Crystal	Space group	System	Functional	Remark	Result
Sb-doped ZnO (P63mc, 2.78% of Zn sites substituted, 1.2×10²¹ cm⁻³)	-	periodic array of neutral dopants, at the undoped r2SCAN lattice, site symmetry 3m, no spin-orbit coupling	HSE06 on r²SCAN geometries	this method missed its lab check; another form is close in energy, and other methods may prefer it	calculated doping-induced band gap change between the host-like band edges 0.259 eV
atomic N on the Ir(111) surface	-	the most weakly bound atom of an adsorbed layer of 5.2 N atoms/nm² (3 per cell), with the others left on the surface, most stable site	rev-vdW-DF2	metastable, as a structure with two adatoms bonded lies lower	frequency ν of the softest of the three localized N modes with the host held fixed 455 cm^-1; wavenumber ν̃ of the second highest of three localised nitrogen vibrations in a static lattice 457 cm^-1; frozen-host frequency of the hardest of the three vibrational modes of the nitrogen atom 568 cm^-1
GaInO4Zn	R3m	ordered model	PBEsol (partly with r²SCAN force constants) + Boltzmann transport (3- and 4-phonon and isotope scattering)	not checked against measurements; the real, disordered material conducts heat much less well	κ_L (⊥ c, 300 K) 25.6 W m-1 K-1; κ_ph(300 K) along c 18.6 W m-1 K-1
LiNbO3-type LiO3Ta	-	Li-site Ru (Ru_Li)	r2SCAN meta-GGA	-	Q_Bader(Ru), q = +5 2.26 e; Q_Bader(Ru), q = +4 2.14 e; Q_Bader(Ru), q = +3 1.88 e; Q_Bader(Ru), q = +2 1.54 e; Q_Bader(Ru), q = +1 1.18 e; Q_Bader(Ru), q = -1 0.54 e